First-principles data

PBE0 predicts that Zr_Hf–Zr_Hf in o-HfO2 in Pca2_1 has a pairing energy for Zr_Hf^× + Zr_Hf^× ⇌ (Zr_Hf–Zr_Hf)^× (energy cost of separating the pair) of 0.00 eV and a pairing energy for Zr_Hf′ + Zr_Hf^× ⇌ (Zr_Hf–Zr_Hf)′ (energy cost of separating the pair) of 0.14 eV.